Simulation summary

## monoclinic hafnium oxide (space group P21/c), defect pair of a Si-on-Hf substitution and an Y-on-Hf substitution, lowest formation energy configuration for each q
hybrid DFT (HSE06) results
remark: not checked against measurements
ΔE^f (q = -1, E_F = E_v, hydrostatic, ΔV/V_0 = -1.5%): 197 meV
ΔE^f (q = -1, E_F = E_v, hydrostatic, ΔV/V_0 = +1.5%): -187 meV
formation enthalpy change of the defect in charge state -1 with -2% equibiaxial strain in the (001) plane, Fermi energy at the valence-band edge: -29 meV
formation enthalpy change of the defect in charge state -1 with +2% equibiaxial strain in the (001) plane, Fermi energy at the valence-band edge: -139 meV
ΔE^f (q = -1, E_F = E_v, σ ∥ [100], ε = -1%): 51 meV
ΔE^f (q = -1, E_F = E_v, σ ∥ [100], ε = +1%): -52 meV

## germanium (Ge), defect pair of substitutional S and H at an interstitial site, lowest formation energy configuration for each q
hybrid DFT (HSE06) results
ΔE^f (q = +1, E_F = E_v, hydrostatic, ΔV/V_0 = -1.5%): 71 meV
ΔE^f (q = +1, E_F = E_v, hydrostatic, ΔV/V_0 = +1.5%): -71 meV
formation energy shift for q = +1 at E_F = E_V under -2% in-plane biaxial strain on (001), energetically preferred orientation: 200 meV
formation energy shift for q = +1 at E_F = E_V under +2% in-plane biaxial strain on (001), energetically preferred orientation: 34 meV
ΔE_form (-1% strain, uniaxial stress ∥ [110], q = +1, E_F at VBM, most stable orientation): 52 meV
ΔE_form (+1% strain, uniaxial stress ∥ [110], q = +1, E_F at VBM, most stable orientation): -34 meV

## HZO (HfZrO4) (space group Pc), defect pair of a La-on-Hf substitution and a N-on-O substitution, ordered alloy, ground-state structure in each charge state
hybrid DFT (HSE06) results
remark: not checked against measurements
ΔE^f (q = +2, E_F = E_v, hydrostatic, ΔV/V_0 = -1.5%): 346 meV
ΔE^f (q = +2, E_F = E_v, hydrostatic, ΔV/V_0 = +1.5%): -353 meV
formation enthalpy change of the defect in charge state +2 with -2% equibiaxial strain in the (001) plane, Fermi energy at the valence-band edge: 682 meV
formation enthalpy change of the defect in charge state +2 with +2% equibiaxial strain in the (001) plane, Fermi energy at the valence-band edge: -784 meV
ΔE^f (q = +2, E_F = E_v, σ ∥ [100], ε = -1%): 163 meV
ΔE^f (q = +2, E_F = E_v, σ ∥ [100], ε = +1%): -166 meV

## gallium nitride (GaN), defect pair of a Mn-on-Ga substitution and a Ga vacancy defect, lowest formation energy configuration for each q
hybrid DFT (HSE06) results
remark: the spin is unsure; not checked against measurements
ΔE^f (q = +1, E_F = E_v, hydrostatic, ΔV/V_0 = -1.5%): 18 meV
ΔE^f (q = +1, E_F = E_v, hydrostatic, ΔV/V_0 = +1.5%): -35 meV
formation enthalpy change of the defect in charge state +1 with -2% equibiaxial strain in the (001) plane, Fermi energy at the valence-band edge: 73 meV
formation enthalpy change of the defect in charge state +1 with +2% equibiaxial strain in the (001) plane, Fermi energy at the valence-band edge: -78 meV
ΔE_form (-1% strain, uniaxial stress ∥ [100], q = +1, E_F at VBM, most stable orientation): 30 meV
ΔE_form (+1% strain, uniaxial stress ∥ [100], q = +1, E_F at VBM, most stable orientation): -14 meV